DFT results

* Ni diffusion along the Σ5 (310)[001] symmetric tilt grain boundary in fcc Ag: DFT-r2SCAN (remark: this method missed its lab check) energy of the substitutional Ni above the most stable state of Ni there 0.26 eV, energy of the pair of substitutional Ni and a vacancy on Ag sites above the most stable state of Ni there 0.77 eV, energy of the Ni interstitial or interstitialcy above the most stable state of Ni there 0.00 eV
* am-InGaZnO4, O atom (bonded to 3 In and 1 Ga; to 2 In and 1 Ga without the defect; 3.35 Å from the defect) at interstitial H (charge -1; as a hydroxyl; nearest metals Zn at 2.3 Å, Ga at 2.5 Å, Zn at 2.8 Å, Ga at 2.9 Å and Ga at 3.2 Å): DFT-r2SCAN (remark: such values missed their lab check; a learned potential made the glass; it may ionize in a larger cell; metals trap two of the electrons, and in HSE06 such forms are almost never as stable as charge +1; includes a lasting rearrangement of the glass) quadrupole coupling C_Q of ¹⁷O 4.28 MHz, field-gradient asymmetry η 0.22
* an isolated pair of neutral Mn and Tl atoms, lowest electronic state found, relative to the separate atoms: scalar-relativistic Hartree-Fock (remark: not checked against measurements) interaction energy (0.7 Å apart) 784.5 eV, interaction energy (0.8 Å apart) 464.3 eV, interaction energy (0.9 Å apart) 290.3 eV
* otherwise H-passivated Si(001)-2×1 surface, reaction SiHCl(g) → SiHCl* (addition to dangling bonds; the Si atom bridges the two sites) at the two atoms of one dimer (bare Si and bare Si), in-plane supercell area 2.36 nm²: r²SCAN+rVV10 zero-point correction to the reaction energy (from the separated reactants to the product) 0.11 eV
* gaseous PH2(NH2), name: aminophosphine: CCSD(T)//ωB97X-D3(BJ) (remark: not checked against measurements) vertical ionization energy 9.89 eV, adiabatic ionization energy 8.56 eV
* Hf(OiPr)4 adsorbed on α-cristobalite SiO2(101) with 4.9 single silanols per nm², coverage 0.61 per nm², reacted: HfC12H29O4 (with H from the surface, on O): RPBE-D3//r²SCAN+rVV10 (remark: the same calculation in r2SCAN+rVV10 missed its lab check; counts from the monomer, though the vapour can be largely dimers; other products may be lower) reactive adsorption energy from the gas (negative if exothermic) -1.82 eV
* an isolated pair of neutral V and Ba atoms, lowest electronic state found, head-on collision, by centre-of-mass energy: scalar-relativistic LDA (remark: not checked against measurements) distance of closest approach (at 1000 eV) 0.613 Å, distance of closest approach (at 3000 eV) 0.4371 Å
* gas-phase reaction Ta(tBu)Cl4 → TaCl4 + tBu: a collision-limit estimate on ωB97M-V//PBE0-D3(BJ) (remark: not checked against measurements) log10 of an upper bound on the high-pressure rate constant in s⁻¹ (200 °C) 1.1, log10 of an upper bound on the high-pressure rate constant in s⁻¹ (300 °C) 4.3, log10 of an upper bound on the high-pressure rate constant in s⁻¹ (400 °C) 6.5
* amorphous phase of In-Ga-Zn-O with 3:1:1 cation stoichiometry, O atom (bonded to 4 In and 1 Zn at 2.24 to 2.38 Å), sample 3, generated by quenching, no defect introduced: LAK on r²SCAN geometries (remark: such values missed their lab check; a learned potential made the glass) quadrupole coupling C_Q of ¹⁷O -2.83 MHz
* CH3CC on MnP-type RhSi(011), Si-terminated, in the b < a < c axis setting: optB88-vdW//rev-vdW-DF2 (remark: the same calculation in rev-vdW-DF2 missed its lab check) formation energy (against CH4(g) and H2(g)) 3.66 eV
* O-site F dopant in amorphous InGaZnO (In/Ga/Zn = 1/3/2), original local environment of the O site: 2 Ga at 1.84 and 2.01 Å, 2 Zn at 1.98 and 2.16 Å: DFT-HSE06 (remark: a learned potential made the glass; not checked against measurements; one site in one model) transition level below conduction band (+1/-1) -0.53 eV
* interstitial Ru in amorphous Zn2SiO4, q = 0, cell-to-cell mean: DFT-r2SCAN (remark: a learned potential made the glass; charge or spin leaves the guest in some cells; an electronic state is unsure) Bader charge of Ru (at the transition state of migration) 0.62 e, net spin moment (at the transition state of migration) 0 μB, distance from Ru to its nearest atom (at the transition state of migration) 2.05 Å, strain energy of the glass (at the transition state of migration) 3.42 eV
* porous low-k organosilicate glass (SiCOH) with two methyl groups per three Si atoms (simulated as Si27C18O45H54), reaction Si-CH3 + H2 → Si-H + CH4 of one molecule with one Si-CH3 bond, at one 1.84 Å Si–C linkage selected for a low-energy saddle point, target Si bonded to 3 O and 1 C, leaving C to 3 H and 1 Si, with Si–C–X angles of 109°, 111° and 112°: rev-vdW-DF2 on r²SCAN+rVV10 geometries (remark: the same calculation in r2SCAN+rVV10 missed its lab check on reaction energies; the glass is a bond-switching model) reaction energy (from the free gas and the empty glass, with the by-product removed to the gas, negative if favourable) -0.02 eV
* short-circuited W(110)/Hf0.5Zr0.5O2(001)/W(110) capacitor with a polar Pca2_1 film, thickness 8 cation layers, ordered alloy, bcc-W strained to the film's in-plane lattice, single domain, abrupt interfaces, cubic fluorite as the polarization reference, top interface enriched by 1/6 O per outermost cation, polarization pointing down: PBEsol on r²SCAN+rVV10 geometries (remark: the same calculation in HSE06 missed its lab check) electron barrier (interface that the polarization points away from) 1.36 eV, electron barrier (interface that the polarization points toward) 1.61 eV, hole barrier (interface that the polarization points away from) 2.69 eV, hole barrier (interface that the polarization points toward) 2.43 eV
* monoclinic hafnium oxide [P21/c], substitutional rhodium impurity at the hafnium site, net magnetization 3 μB (q = +2), 2 μB (q = +1): DFT-HSE06 (remark: the same atoms are lower as another defect; the spin is unsure; the host also self-traps holes; such energies were too low in their lab check) vertical photoionization energy (hole release from charge +2) 1.49 eV
* gaseous Fe(C2H4)(CO)2, name: dicarbonyl(ethylene)iron: ωB97M-V//ωB97X-D3(BJ) (remark: not checked against measurements) adiabatic ionization energy 6.42 eV
* surface reaction HCO_ads → CO_ads + H_ads on single-crystal Mo(111): r²SCAN+rVV10//rev-vdW-DF2 (remark: the same calculation in rev-vdW-DF2 missed its lab check) activation barrier from the adsorbed reactant 0.10 eV
* hydroxylated m-ZrO2(-111) with 4.5 bridging OH/nm², reaction O-H* + Ru(EtCp)2 → O-Ru(EtCp)* + EtCpH (Ru(EtCp)2 = bis(ethylcyclopentadienyl)ruthenium) at a full inhibitor layer of butylphosphonic acid (bound by BuPO3H2 + OH* → PC4H10O3* + H2O; 4.5 per nm²), less one molecule per cell,, 1.33 nm² slab cell, gas phase at 10 Pa: transition-state theory on ωB97M-V//r²SCAN+rVV10 (remark: not checked against measurements; from a constrained structure, not a true saddle; the final products' energy is unknown; the reference layer relaxed to a lower form; with estimated vibrations) log10 of the net rate per site in s⁻¹, ignoring competing reactions (150 °C) -55.7, log10 of the net rate per site in s⁻¹, ignoring competing reactions (250 °C) -45.4, log10 of the net rate per site in s⁻¹, ignoring competing reactions (350 °C) -38.4
* amorphous phase of In-Ga-Zn-O with 1:3:6 cation stoichiometry, Ga atom (neighbours O at 1.85, 1.88 and 1.90 Å; nearest metal In at 3.06 Å; 2.57 Å from the defect) with the most spin in its sphere at an O vacancy holding one H (charge 0; as H on metal; the missing O was bonded to 2 In, 1 Ga and 1 Zn; nearest metals In at 1.9 Å, Zn at 2.0 Å, Ga at 2.6 Å, In at 2.6 Å and Zn at 3.0 Å): DFT-r2SCAN (remark: not checked against measurements; a learned potential made the glass; this method's Ga and In couplings were 30 to 70% too small in two measured radicals; the isotropic part lacks core polarization; this form is never the stable one in HSE06) isotropic ⁶⁹Ga hyperfine coupling 2588 MHz, principal ⁶⁹Ga hyperfine value (smallest in size) 2514 MHz, principal ⁶⁹Ga hyperfine value (middle in size) 2517 MHz, principal ⁶⁹Ga hyperfine value (largest in size) 2734 MHz
* reaction Ga(NCO)2(g) + e⁻ → Ga(NCO)(g) + NCO⁺(g) + 2e⁻: r²SCAN-D4//ωB97X-D3(BJ) (remark: not checked against measurements) thermochemical threshold energy at 0 K 13.90 eV
* anatase titanium dioxide [I41/amd], substitutional tungsten impurity at the titanium site, Δμi = 0 for all elements, relative to the elemental phases: rev-vdW-DF2 with HSE06 band edges (remark: not checked against measurements) formation energy with Fermi level in mid gap 0.86 eV, most stable charge with Fermi level in mid gap 2 e
* Al on the Cu site at the (101)[010] symmetric tilt grain boundary of θ-CuAl2, solute coverage 1.08 atoms/nm²: DFT-r2SCAN (remark: a lower structure of the clean boundary exists; the solute's site lies off the boundary plane) shortest Al-Cu distance 2.45 Å, shortest Al-Al distance 2.59 Å, expansion normal to the boundary, relative to the clean one 0.05 Å
* Ir(111)-(2×2) with 0.25 ML of O in fcc sites, O atom (bonded to 3 Ir of the surface) of reacted O3 (split into O2 (on Ir) and O (on Ir)), 0.98 nm⁻² coverage: r²SCAN ΔSCF on r²SCAN+rVV10 geometries (remark: other products may be lower) core-level O 1s binding energy (from the Fermi level, calibrated to one measured line) 530.07 eV
* diplatinum silicide [I4/mmm], (103) surface, outer planes as cut: Si/Pt/Pt/Si at depths of 0.0/0.4/1.3/1.8 Å, axes: 4.0 × 4.0 × 6.0 Å: optB88-vdW//rev-vdW-DF2 (remark: not checked against measurements) work function 5.04 eV [experiment: Pt2Si (I4/mmm): work function 5.6 eV]